Calculated properties

[RPBE//rev-vdW-DF2] elementary step RuO3* → RuO2* + O* on N-covered Ru(0001) with 5.9 preadsorbed N atoms per nm², 1.02 nm² surface supercell (remark: this method puts whole depositions too far uphill): reaction energy (each species adsorbed separately) = -0.40 eV
[transition-state theory on ωB97M-V//r2SCAN+rVV10] a-Al2O3 slab with 7.2 surface OH per nm², reaction O-H* + InCp → O-In* + CpH (InCp = (cyclopentadienyl)indium), lateral cell area 1.11 nm², under 10 Pa of gas (remark: r2SCAN+rVV10 missed its lab check on sticking probabilities; one patch of a glass that a learned potential made; the slab has a lower form): log10 of the reverse rate constant in s⁻¹ (250 °C) = 4.2, log10 of the reaction probability per collision (250 °C) = -3.9
[DFT (r2SCAN)] interfacial P in the Ir(111)/Si3N4(0001) coincidence interface (beta polymorph of Si3N4), one solute atom per 1.60 nm², with Si3N4 strained 3.2% and 3.2% to fit a 25:3 surface-cell match at 30° rotation (remark: this method missed its lab check; an idealized interface, with no sites tried inside the Si3N4; includes a transfer of charge that parted faces wouldn't have): Rice-Wang change in the work of separation per solute atom (negative if embrittling) (solute on the Si3N4 fracture surface) = 1.06 eV, change in the work of separation per area (solute on the Si3N4 fracture surface) = 0.11 J/m²
[r2SCAN+rVV10] Mo(110) with one threefold-site O atom per two top-layer Mo atoms (2×1 periodicity), Al atom (in AlCl2; bonded to 2 Cl, and to 2 O of the surface) of reacted AlCl3 (split into AlCl2 (on O) and Cl (on Mo)), at a coverage of 0.89/nm² (remark: other products may be lower): shortest bond length Al-Cl = 2.08 Å, longest bond length Al-Cl = 2.12 Å, shortest bond length Al-O (to the surface) = 1.81 Å, longest bond length Al-O (to the surface) = 1.82 Å, height above the adsorbate-free surface's top heavy atom = 1.4 Å